When Rh2P (Fm-3m) is measured, the density is 9.13 g/cm³ (cubic). r2SCAN+rVV10 predicts that dirhodium phosphide (Rh2P) (Fm-3m) has a density of 9.49 g/cc, an E_hull (compound itself excluded from the hull) of -207 meV per atom, a cohesive energy (E_coh) of 5.90 eV per atom and a D(E_F) of 0.30 per eV per atom.
DFT-LDA gives NdNi4In intermetallic (F-43m) (compare: mixture) (remark: 4f levels left out) a band gap calculated within the local density approximation of 0.00 eV.
r2SCAN meta-GGA predicts that LaCoNi2 intermetallic (R-3m) has a density of 8.58 g/cc, an E_hull (compound itself excluded from the hull) of 86 meV per atom, a cohesive energy (E_coh) of 4.61 eV per atom and a D(E_F) of 0.79 per eV per atom.
r2SCAN+rVV10 predicts that the cesium lithium scandium bromide Cs2LiScBr6 (P63mc) has a density of 4.21 g/cc, an E_hull (compound itself excluded from the hull) of -18 meV per atom and a cohesive energy (E_coh) of 3.66 eV per atom.
r2SCAN+rVV10 predicts that Ba3PN (P63/mmc) has a computed lowest direct bandgap of 1.06 eV.
Our DFT code (PBEsol) gives Si: silicon with 1 C and 3 O added, and 1 Si removed, structure 8d5508 an E − E_start of -1.04 eV.
VASP (HSE06 single points, Freysoldt) predicts that threefold vacancy beside Nb and Sr in HfO2 at Δμ(O) = −3 eV has a thermal ionization energy of the first trapped electron of 2.42 eV, an effective correlation energy U of 0.651 eV and an E_b of 2.28 eV.
r2SCAN meta-GGA gives He at an interstitial site in niobium nickel silicide Nb3NiSi3 (Immm) an E_bind (single He interstitial) of -2.60 eV, a lattice volume expansion due to a single helium interstitial of 5.7 Å^3 and a net spin moment change of the simulation cell after inserting one helium atom of 0.00 μB.
r2SCAN+rVV10 predicts that cubic rubidium antimonide has a heat of formation of -0.52 eV per atom.
r2SCAN+rVV10 predicts that a (20-21)-oriented surface of breithauptite (nickel antimonide) (different surface termination, without spin polarization) has a specific surface energy of 1.32 J/m2.
r2SCAN meta-GGA predicts that the (101) surface of Pt3Si (I4/mcm) has a work function Φ of 5.42 eV.
Our DFT code (PBEsol) gives TiN: the TiN(001) surface with 1 C, 1 O and 2 H added, and 1 Ti removed, structure abe840 an E − E_start of -0.47 eV.